{"formula": "Na2P2S6", "sg": "P21/m", "xc": "DFT (r2SCAN)", "energy separation between the two highest valence bands [eV]": 0.00}
{"formula": "C2H3Cd2N3O5S", "sg": "No. 15", "xc": "r2SCAN+rVV10", "energy separation between the two highest valence bands [eV]": 0.00}